Simulation summary

compound; space group; case; method; result
ZrSiO4; I41/amd; P on Si's site next to a vacancy of Si, charge 0, Cs symmetry; RPBE at r2SCAN's lattice; "mean P–O distance (defect P to 4 O neighbours) 1.552 Å; O-O bond distance at the defect site 1.325 Å"
low quartz (SiO2); -; P_{Si}–Sn_{Si} complex, charge 0, C1 symmetry; r²SCAN; "mean P–O distance (defect P to 4 O neighbours) 1.534 Å; total spin magnetic moment 1 μB"